Formula  Case  Functional  Remark  Result
amorphous indium gallium zinc oxide with an atomic ratio of In:Ga:Zn = 3:2:1  In atom (bonded to 5 O and 1 H; to 5 O without the defect; 1.89 Å from the defect) at interstitial H (charge -1; as H on metal; nearest metals In at 1.9 Å, In at 1.9 Å, Zn at 2.3 Å, In at 2.7 Å and Ga at 3.3 Å)  HSE06 on r2SCAN geometries  such values missed their lab check, which had only other elements; a learned potential made the glass; usually not the lowest form at this charge  quadrupole coupling constant C_Q of ¹¹⁵In -168 MHz
amorphous In-Ga oxide (In:Ga = 3:1)  In atom (neighbours O at 2.06, 2.16, 2.23 and 2.27 Å; H at 1.87 Å; nearest metal In at 3.13 Å; 1.87 Å from the defect) at an O vacancy with one H 2.3 Å away (charge -1; as H on metal; the missing O was bonded to 3 In; the metals nearest to the vacant site are In at 1.3 Å, In at 2.0 Å, In at 2.5 Å, In at 3.7 Å and In at 3.8 Å)  HSE06 on r2SCAN geometries  such values missed their lab check, which had only other elements; a learned potential made the glass; the structure isn't a minimum in HSE06; it may ionize in a larger cell; metals trap two of the electrons, and in HSE06 such forms are almost never as stable as charge +1; the sign means little, as η is near 1  quadrupole coupling constant C_Q of ¹¹⁵In 297 MHz; electric field gradient asymmetry parameter 0.89
amorphous indium gallium zinc oxide with an atomic ratio of In:Ga:Zn = 2:1:3  In atom (bonded to 5 O; to 6 O without the defect; 3.85 Å from the defect) at an O vacancy (charge +2; the missing O was bonded to 1 Ga and 3 Zn; nearest metals Zn at 2.3 Å, Zn at 2.4 Å, Zn at 2.6 Å, Ga at 3.0 Å and Zn at 3.4 Å)  DFT (r2SCAN)  such values missed their lab check, which had only other elements; a learned potential made the glass  quadrupole coupling constant C_Q of ¹¹⁵In -359 MHz; electric field gradient asymmetry parameter 0.55
amorphous oxide of In and Zn in the atomic ratio 1:2  In atom (bonded to 5 O; 2.78 Å from the defect) at interstitial H (charge -1; as H on metal; nearest metals Zn at 1.6 Å, Zn at 1.7 Å, In at 2.8 Å, Zn at 2.8 Å and Zn at 3.3 Å)  LAK on r2SCAN geometries  such values missed their lab check, which had only other elements; a learned potential made the glass; usually not the lowest form at this charge  quadrupole coupling constant C_Q of ¹¹⁵In 265 MHz
amorphous indium gallium zinc oxide with an atomic ratio of In:Ga:Zn = 1:3:2  In atom (bonded to 5 O; to 6 O without the defect; 2.15 Å from the defect) at an O vacancy (charge +2; the missing O was bonded to 1 In, 2 Ga and 1 Zn; nearest metals In at 2.1 Å, Zn at 2.3 Å, Ga at 2.4 Å, Ga at 2.4 Å and In at 2.8 Å)  HSE06 on r2SCAN geometries  such values missed their lab check, which had only other elements; a learned potential made the glass  quadrupole coupling constant C_Q of ¹¹⁵In 245 MHz
amorphous oxide of In and Zn in the atomic ratio 2:1  In atom (bonded to 4 O; 3.67 Å from the defect) at an O vacancy with one H 2.5 Å away (charge -1; as H on metal; the missing O was bonded to 4 In; the metals nearest to the vacant site are In at 1.6 Å, In at 1.9 Å, In at 2.4 Å, In at 2.6 Å and Zn at 3.6 Å)  HSE06 on r2SCAN geometries  such values missed their lab check, which had only other elements; a learned potential made the glass; it may ionize in a larger cell; metals trap two of the electrons, and in HSE06 such forms are almost never as stable as charge +1  quadrupole coupling constant C_Q of ¹¹⁵In 371 MHz
amorphous InGaZnO$_{4}$  In atom (bonded to 5 O; 2.64 Å from the defect) at an O vacancy holding two H (charge 0; as one H on metal and a hydroxyl; the missing O was bonded to 3 In; nearest metals In at 2.0 Å, In at 2.2 Å, In at 2.3 Å, Zn at 3.0 Å and In at 3.2 Å)  DFT (r2SCAN)  such values missed their lab check, which had only other elements; a learned potential made the glass; includes a lasting rearrangement of the glass  quadrupole coupling constant C_Q of ¹¹⁵In -206 MHz; electric field gradient asymmetry parameter 0.80
amorphous indium gallium zinc oxide with an atomic ratio of In:Ga:Zn = 10:1:1  In atom (bonded to 5 O at 2.05 to 2.24 Å), non-defective cell, melt-quench realization 7  DFT (r2SCAN)  such values missed their lab check, which had only other elements; a learned potential made the glass  quadrupole coupling constant C_Q of ¹¹⁵In -141 MHz; electric field gradient asymmetry parameter 0.77